gaseous Cr(C12H20N)2 (C12H20N has SMILES CC(C)(C)c1ccc(C(C)(C)C)[n-]1), from the crystal with space group P-421c, 4 formula units per primitive cell / r2SCAN on an unrelaxed geometry taken from a crystal / S = 2 state energy relative to S = 1 112 kJ/mol / S = 0 state energy relative to S = 1 143 kJ/mol